Compound  Case  Theory  Remark  Result
the gas-phase ion-pair formation e⁻ + AlMe2(CH2SiMe3) → AlMe(CH2SiMe3)⁺ (rearranged) + CH3⁻ + e⁻  -  ωB97M-V//ωB97X-D3(BJ)  not checked against measurements  thermochemical onset at 0 K 9.11 eV
H-covered Al(111) (3.6 H atoms per nm² on the terrace)  etch step *AlH + *H → AlH2(g) (the Al is an adatom, and takes H from the terrace), 1.10 nm² slab cell  rev-vdW-DF2//r2SCAN+rVV10  not checked against measurements; the open-shell product is less sure  overall barrier height with desorption, max(Ej − Ei) for state j after state i 2.32 eV
the gas-phase dissociation MnI(CO)4 → Mn(CO)4 + I  -  PBE0-D3(BJ)//ωB97X-D3(BJ)  not checked against measurements; a ground state's spin is unsure  dissociation energy at 0 K 2.72 eV
Rh(CH2CHCH2)* ⟶ Rh* + CH2CHCH2* dissociation on the mixed Al/Rh-terminated (110) facet of RhAl  -  rev-vdW-DF2  DFT didn't follow the whole path  Rh-C separation at the saddle point for the dissociating bond 3.11 Å; magnitude of the TS imaginary frequency with the slab atoms held fixed 52 cm⁻¹; transition-state net Bader charge of the adsorbate -1.35 e; zero-point energy contribution to the forward activation barrier -0.08 eV
GaN  Se on the N site, lowest-energy configuration for each charge state  r2SCAN meta-GGA  not checked against measurements  relaxation volume in charge state +1 with the Fermi level at the valence band maximum 16.7 Å³; Ω_rel for q = +1 with EF at the conduction-band minimum 22.4 Å³; linear strain dependence of the formation energy under in-plane biaxial tension on (001), defect charge +1, Fermi level pinned at the valence band edge -336 meV/%; strain coefficient of the formation energy for uniaxial stress along [100], tension positive, charge state q = +1, EF = VBM -113 meV/%
La-substituted polar orthorhombic Hf0.5Zr0.5O2 with La on 6.25% of cation sites and 1.56% of the O sites vacant to compensate it  (001) film with εxx = εyy = +1% in the film plane, one Hf15Zr15La2O63 SQS supercell, all polar units switched together via the tetragonal phase  HSE06 on r2SCAN+rVV10 geometries  the tetragonal structure is no minimum here, so the path may pass by others  theoretical bandgap (at the transition state) 5.01 eV
isolated Al adatom on C2/m-phase CuAl(100) with Al/Cu termination  ideal truncation of the bulk, most favorable termination, lattice angle β = 125°  RPBE  not checked against measurements; this ideal face wouldn't be stable in equilibrium  effective formation energy (stoichiometric bulk reference, 300 °C) 0.38 eV
Ir(111) (clean surface)  Br atom (bonded to 3 Ir of the surface; one of 2 alike) of reacted Br2 (split into 2 × Br (on Ir)), surface concentration Γ = 0.98 nm⁻²  PBEsol ΔSCF on r2SCAN+rVV10 geometries  other products may be lower  BE(Br 3d5/2) relative to the Fermi edge with single-line experimental calibration 69.36 eV